compound  space group  functional  result
MgV5O12  P1  r2SCAN+U  C$_{45}$ 3.0 GPa; C$_{46}$ 3.9 GPa; C$_{56}$ 3.3 GPa
CCl$_{18}$NaW$_6$  P1  r2SCAN+U+rVV10  C$_{45}$ 0.0 GPa; C$_{46}$ 0.2 GPa; C$_{56}$ 0.1 GPa
Li2ZrF6  C2/c  r2SCAN  C$_{11}$ 131 GPa; C$_{12}$ 31.3 GPa; C$_{13}$ 62.9 GPa; C$_{22}$ 117 GPa; C$_{23}$ 73.5 GPa; C$_{33}$ 122 GPa
K2FeP2S6  P21/c  r2SCAN  C$_{44}$ 6.0 GPa; C$_{55}$ 10.2 GPa; C$_{66}$ 8.7 GPa; C$_{15}$ -6.7 GPa; C$_{25}$ -3.2 GPa; C$_{35}$ -1.5 GPa
Cu$_2$In$_3$Y$_2$  C2/m  r2SCAN  C$_{44}$ 59.6 GPa; C$_{55}$ 43.3 GPa; C$_{66}$ 49.9 GPa; C$_{15}$ 2.9 GPa; C$_{25}$ -0.3 GPa; C$_{35}$ 3.7 GPa
Zn2CoO4  P4122  r2SCAN+U  C$_{11}$ 298 GPa; C$_{12}$ 115 GPa; C$_{13}$ 151 GPa; C$_{33}$ 239 GPa; C$_{44}$ 83.8 GPa; C$_{66}$ 52.7 GPa
BiS$_6$Sb$_3$  P2$_1$/m  r2SCAN+rVV10  C$_{44}$ 12.2 GPa; C$_{55}$ 15.1 GPa; C$_{66}$ 28.5 GPa; C$_{15}$ 9.2 GPa; C$_{25}$ 8.9 GPa; C$_{35}$ 0.4 GPa
Si2As2O7  P-1  r2SCAN+rVV10  C$_{45}$ -1.6 GPa; C$_{46}$ -0.2 GPa; C$_{56}$ 0.5 GPa
CaF$_5$Ga  C2/c  r2SCAN  C$_{44}$ 40.8 GPa; C$_{55}$ 61.1 GPa; C$_{66}$ 20.2 GPa; C$_{15}$ 58.8 GPa; C$_{25}$ -20.1 GPa; C$_{35}$ -22.6 GPa
CoScTe  F-43m  r2SCAN  C$_{11}$ 241 GPa; C$_{12}$ 60.4 GPa; C$_{44}$ 64.7 GPa
tetragonal LaO$_4$V  I4$_1$/amd  r2SCAN  C$_{11}$ 198 GPa; C$_{12}$ 36.7 GPa; C$_{13}$ 78.1 GPa; C$_{33}$ 294 GPa; C$_{44}$ 36.2 GPa; C$_{66}$ 6.1 GPa
Au$_2$RuY$_5$  Pbam  r2SCAN  C$_{44}$ 26.6 GPa; C$_{55}$ 27.2 GPa; C$_{66}$ 24.4 GPa